Simulation summary

Q: What does r2SCAN+rVV10 give for Mn replacing vanadium in V$_{2}$PdAuS$_{4}$ (P$\bar{3}$m1, #164) (1 in 8)?
A: The N(E) within ~0.4 eV of E$_{F}$ is 0.402 states/eV per atom.

Task: estimate the HISS result for a neutral Si vacancy in Nb5Fe4Si4 (I4/m) (26-atom cell).
Answer: N(E) within ~0.4 eV of E$_{F}$ 0.328 states/eV per atom, spin polarisation in the vicinity of the Fermi level -0.62 %, M$_{tot}$ per cell 21.79 Bohr magnetons and largest single-site spin moment (m$_{max}$) 3.094 Bohr magnetons